First-principles data

We ran DFT (PBEsol) on SrCaFeN2 (C2/m, no. 12) (-0.75% [100] uniaxial strain) and found that its V/N is 17 A^3/atom.